Simulation summary

pyrochlore indium germanate
functional: DFT (LDA)
calculated band gap: 1.39 eV
observed: In2Ge2O7 (C2/m): band gap 4.43 eV

Fe2AgS4 (space group Fd-3m)
functional: SevenNet-0 (machine-learned potential)
remark: not the ground state
lowest optical phonon at the zone centre (negative if imaginary): 67.80 cm⁻¹